compound, system, method, "d_min(Si–W), q = 0 [Å]", silicon displacement from the lattice site in the 0 charge state [Å], "d_min(Si–W), q = -2 [Å]", silicon displacement from the lattice site in the -2 charge state [Å]
2H-WS₂, Si_S defect, DD-RSH-CAM, 2.41, 0.05, 2.53, 0.22